DFT results

We ran PBE0-D3(BJ)//ωB97X-D3(BJ) on the gas-phase reaction MoOCl₃ + CH₃CH(CH₃)OH → MoO(CH₃CH(CH₃)O)Cl₂ + HCl (remark: the same calculation in ωB97M-V missed its lab check on transition metals' reaction enthalpies) and found that its H(products) − H(reactants) at 298 K is -8.0 kJ/mol. We ran ωB97M-V//ωB97X-D3(BJ) on the protolytic elimination of HF from RuH₃F₂ + H₂ to form RuH₄F in the gas phase (remark: this method missed its lab check on transition metals' reaction enthalpies) and found that its H(products) − H(reactants) at 298 K is -13.3 kJ/mol, its Gibbs free energy change for the reaction at 100 °C and 1 bar is -21.8 kJ/mol, its Gibbs free energy change for the reaction at 200 °C and 1 bar is -23.8 kJ/mol, its Gibbs free energy change for the reaction at 300 °C and 1 bar is -25.8 kJ/mol and its Gibbs free energy change for the reaction at 400 °C and 1 bar is -27.7 kJ/mol. When the gas-phase abstraction ScCp2Cl + GeH3 → ScCp2 + GeH3Cl is calculated with ωB97M-V//ωB97X-D3(BJ) (remark: this method missed its lab check on transition metals' reaction enthalpies), the H(products) − H(reactants) at 298 K is 72.5 kJ/mol, the Gibbs free energy change for the reaction at 100 °C and 1 bar is 71.3 kJ/mol, the Gibbs free energy change for the reaction at 200 °C and 1 bar is 71.5 kJ/mol, the Gibbs free energy change for the reaction at 300 °C and 1 bar is 71.9 kJ/mol and the Gibbs free energy change for the reaction at 400 °C and 1 bar is 72.4 kJ/mol. When the protolytic elimination of HCl from Ta(CH₃)₃(NH₂)Cl + NH₃ to form Ta(CH₃)₃(NH₂)₂ in the gas phase is calculated with PBE0-D3(BJ)//ωB97X-D3(BJ) (remark: the same calculation in ωB97M-V missed its lab check on transition metals' reaction enthalpies), the H(products) − H(reactants) at 298 K is 90.4 kJ/mol. We ran PW6B95-D3(BJ)//ωB97X-D3(BJ) on the gas-phase ligand exchange Hf(CH3)2I2 + Al(CH3)3 → Hf(CH3)3I + Al(CH3)2I (remark: not checked against measurements) and found that its H(products) − H(reactants) at 298 K is 32.3 kJ/mol. When the silyl-transfer reaction RhCl₃ + Si₂Cl₆ → Rh(SiCl₃)Cl₂ + SiCl₄ in the gas phase is calculated with PBE0-D3(BJ)//ωB97X-D3(BJ) (remark: not checked against measurements; a ground state's spin is unsure), the H(products) − H(reactants) at 298 K is -166.9 kJ/mol. We ran PW6B95-D3(BJ)//ωB97X-D3(BJ) on the metathesis reaction Zr(CH₃)₃Cl + Al(CH₃)₃ → Zr(CH₃)₄ + Al(CH₃)₂Cl in the gas phase (remark: not checked against measurements) and found that its H(products) − H(reactants) at 298 K is 43.0 kJ/mol. We ran PW6B95-D3(BJ)//ωB97X-D3(BJ) on the metathesis reaction Rh(C₂H₅)₂Cl + Zn(C₂H₅)₂ → Rh(C₂H₅)₃ + Zn(C₂H₅)Cl in the gas phase (remark: not checked against measurements) and found that its H(products) − H(reactants) at 298 K is -53.4 kJ/mol. We ran PW6B95-D3(BJ)//ωB97X-D3(BJ) on the gas-phase ligand exchange SiH(N(CH₃)₂)3 + BH₃ → SiH₂(N(CH₃)₂)2 + BH₂N(CH₃)₂ (remark: not checked against measurements) and found that its H(products) − H(reactants) at 298 K is -103.3 kJ/mol. We ran PW6B95-D3(BJ)//ωB97X-D3(BJ) on the gas-phase reaction of CpNi(allyl) with BCl₃ to give CpNiCl and BCl₂CH₂CHCH₂ (remark: not checked against measurements) and found that its H(products) − H(reactants) at 298 K is -13.8 kJ/mol. We ran r²SCAN-D4//ωB97X-D3(BJ) on the metathesis reaction SiH₂F₂ + AlH₃ → SiH₃F + AlH₂F in the gas phase (remark: not checked against measurements) and found that its H(products) − H(reactants) at 298 K is -37.9 kJ/mol. We ran ωB97M-V//ωB97X-D3(BJ) on the protolytic elimination of HCl from NiClF + HF to form NiF₂ in the gas phase (remark: this method missed its lab check on transition metals' reaction enthalpies) and found that its H(products) − H(reactants) at 298 K is 46.6 kJ/mol, its Gibbs free energy change for the reaction at 100 °C and 1 bar is 48.2 kJ/mol, its Gibbs free energy change for the reaction at 200 °C and 1 bar is 48.4 kJ/mol, its Gibbs free energy change for the reaction at 300 °C and 1 bar is 48.5 kJ/mol and its Gibbs free energy change for the reaction at 400 °C and 1 bar is 48.5 kJ/mol. We ran PW6B95-D3(BJ)//ωB97X-D3(BJ) on the gas-phase protolysis YCp3 + HI → YCp2I + CpH (remark: the same calculation in ωB97M-V missed its lab check on transition metals' reaction enthalpies) and found that its H(products) − H(reactants) at 298 K is -39.8 kJ/mol. When the gas-phase silylation HfF4 + Si2Cl6 → Hf(SiCl3)F3 + SiCl3F is calculated with ωB97M-V//ωB97X-D3(BJ) (remark: not checked against measurements; an atom bridges the metal and another atom in the product), the H(products) − H(reactants) at 298 K is 68.7 kJ/mol, the Gibbs free energy change for the reaction at 100 °C and 1 bar is 59.2 kJ/mol, the Gibbs free energy change for the reaction at 200 °C and 1 bar is 56.5 kJ/mol, the Gibbs free energy change for the reaction at 300 °C and 1 bar is 53.9 kJ/mol and the Gibbs free energy change for the reaction at 400 °C and 1 bar is 51.2 kJ/mol. When the protolytic elimination of HI from TiFI₃ + HF to form TiF₂I₂ in the gas phase is calculated with ωB97M-V//ωB97X-D3(BJ) (remark: this method missed its lab check on transition metals' reaction enthalpies), the H(products) − H(reactants) at 298 K is -43.2 kJ/mol, the Gibbs free energy change for the reaction at 100 °C and 1 bar is -48.0 kJ/mol, the Gibbs free energy change for the reaction at 200 °C and 1 bar is -49.8 kJ/mol, the Gibbs free energy change for the reaction at 300 °C and 1 bar is -51.7 kJ/mol and the Gibbs free energy change for the reaction at 400 °C and 1 bar is -53.7 kJ/mol. When the gas-phase abstraction Sn(CH3)4 + CH3 → Sn(CH2)(CH3)3 + CH4 is calculated with PW6B95-D3(BJ)//ωB97X-D3(BJ), the H(products) − H(reactants) at 298 K is -11.9 kJ/mol.